SevenNet-0 (machine-learned potential) run on NbSbP2O10 in P4mm (remark: doubtful: the cell and its end members may not have kept one structure) finished: enthalpy of mixing ΔH_mix from the P4/nmm end members NbPO₅ and SbPO₅ = 3.328 meV/atom